{"compound": "RuCo₄NiTi₂", "space_group": "R3̄m", "method": "PBEsol", "formation energy per atom [eV atom⁻¹]": -0.14}
{"compound": "Sn₂ZnO₂Cl₂", "space_group": "C2/m", "method": "SevenNet-l3i5 (machine-learned potential)", "lowest zone-center optical phonon frequency (negative if imaginary) [cm⁻¹]": 52.67}
{"compound": "Ta7Cu6", "space_group": "R-3m", "system": "+1.5% biaxial strain in the (0001) plane", "method": "r²SCAN", "N(E) within ~0.4 eV of EF [states/eV per atom]": 0.729, "strain energy [meV/atom]": 7.116, "avg. in-plane stress (+ = tension) [GPa]": 5.256}
{"compound": "LaCuO₃", "space_group": "Pm3̄m", "system": "under 8 GPa", "method": "HSE06", "N(E) within ~0.2 eV of EF [states/eV per atom]": 0.169}
{"compound": "CoPt6Ni", "space_group": "P4/mmm", "method": "HISS", "net magnetization [μ_B/atom]": 0.56}
{"compound": "MoWCo₄Ni₂", "space_group": "Cmmm", "system": "under biaxial strain of +2.4% in the (010) plane", "method": "r²SCAN", "longest Mo bond length in the first coordination shell [Å]": 2.613, "out-of-plane strain normal to (010) [%]": -2.839}
{"compound": "UPd2Ga2", "space_group": "I4/mmm", "method": "r²SCAN", "formation energy per atom [eV atom⁻¹]": -0.58}
{"compound": "α-Ti₃C₂Si", "system": "under 6 GPa", "method": "mTASK", "N(E) within ~0.4 eV of EF [states/eV per atom]": 0.270}
{"compound": "Ti₃Cu₂In₃", "space_group": "P6̄2m", "system": "under biaxial strain of +0.8% in the (0001) plane", "method": "SevenNet-l3i5 (machine-learned potential)", "mean atomic volume [Å³/atom]": 17.9}
{"compound": "B19 MoPt", "method": "HSE06", "mean atomic volume [Å³/atom]": 14.9}
{"compound": "Ag₂Ge₃", "space_group": "P6₃/mmc", "method": "optB88-vdW", "N(E) within ~0.2 eV of EF [states/eV per atom]": 0.446}
{"compound": "RhCo₃Ni₂Ga₆", "space_group": "I4/mmm", "system": "+3% (110) biaxial strain, out-of-plane dimension fixed", "method": "PBEsol", "net magnetization [μ_B/atom]": 0.14}
{"compound": "Ba₃ZnP₂O", "space_group": "P4/mmm", "system": "under 4.5 GPa", "method": "r²SCAN", "hole effective mass mh* harmonically averaged over directions [m_0]": 0.329}
{"compound": "CoAgCuAl₅", "space_group": "P3m1", "method": "MACE-MPA-0 (machine-learned potential)", "elastic stiffness constant C11 [GPa]": 163.5, "elastic stiffness constant C12 [GPa]": 99.34, "elastic stiffness constant C13 [GPa]": 55.56, "elastic stiffness constant C33 [GPa]": 159.4, "elastic stiffness constant C44 [GPa]": 27.33}
{"compound": "WIrCoCu", "space_group": "F-43m", "system": "at 6 GPa", "method": "HSE06", "N(E) within ~0.2 eV of EF [states/eV per atom]": 0.416, "spin polarisation in the vicinity of the Fermi level [%]": 70.64, "largest local magnetic moment (spin contribution) [Bohr magnetons]": 1.673}
{"compound": "NbV4Au5", "space_group": "P4/mmm", "method": "PET-OMat-S (machine-learned potential)", "formation energy per atom [eV atom⁻¹]": 0.02}